Computed values

Q: What does HSE06 ΔSCF on r2SCAN geometries give for an O atom (neighbours In at 2.05 Å (which has 5 O), In at 2.10 Å (6 O), In at 2.11 Å (5 O); 2.69 Å from the defect) at interstitial H (charge -1; as H on metal; nearest metals In at 1.8 Å, In at 2.1 Å, Zn at 3.0 Å, In at 3.1 Å and In at 3.4 Å) in a-InGaZnO (In:Ga:Zn = 4:1:1) (remark: not checked against measurements; a learned potential made the glass; usually not the lowest form at this charge; without the cell's charged background, about 0.2 eV higher per unit of positive charge)?
A: The O 1s binding energy relative to the average for oxygen in the defect-free film is -0.26 eV.

Task: estimate the r2SCAN ΔSCF result for an O atom (of a hydroxyl; neighbours Zn at 2.07 Å (which has 3 O), In at 2.24 Å (6 O), Zn at 2.25 Å (5 O); H at 0.966 Å; 0.97 Å from the defect) at interstitial H (charge -1; as a hydroxyl; nearest metals Zn at 2.6 Å, Zn at 2.7 Å, In at 2.7 Å, Ga at 3.0 Å and Zn at 3.2 Å) in a-InGaZnO (In:Ga:Zn = 2:1:2) (remark: a learned potential made the glass; it may ionize in a larger cell; metals trap two of the electrons, and in HSE06 such forms are almost never as stable as charge +1; includes a lasting rearrangement of the glass; without the cell's charged background, about 0.2 eV higher per unit of positive charge).
Answer: O 1s binding energy relative to the average for oxygen in the defect-free film 1.31 eV

Task: estimate the HSE06 ΔSCF on r2SCAN geometries result for an O atom (neighbours Ga at 1.87 Å (which has 4 O), In at 2.18 Å (6 O), In at 2.28 Å (6 O), In at 2.31 Å (6 O)) in amorphous In-Ga-Zn oxide (In:Ga:Zn = 3:2:1) (defect-free, quenched sample 5) (remark: not checked against measurements; a learned potential made the glass).
Answer: O 1s binding energy relative to the average for oxygen in the defect-free film 0.07 eV

Q: What does HSE06 ΔSCF give for an O atom (bonded to 1 Si at 1.53 Å; 0.0 Å from the defect's centre; 5.4 Å into the amorphous SiO2 from the interface) at an O dangling bond (backed by one Si) (charge -1; 5.4 Å into the amorphous SiO2 from the interface) in a stack of SiO₂-covered Si(001) strained by 1.5% in biaxial compression (remark: atoms' shifts narrowly missed their lab check; one small model of the interface)?
A: The O 1s core-level shift with respect to the mean binding energy in the interior of a-SiO₂ without the defect is -5.46 eV.